{"formula": "Mg4SnTaN6", "sg": "C2", "case": "(10-1) surface plane", "xc": "DFT (r2SCAN)", "γ_surf [J m⁻²]": 1.0}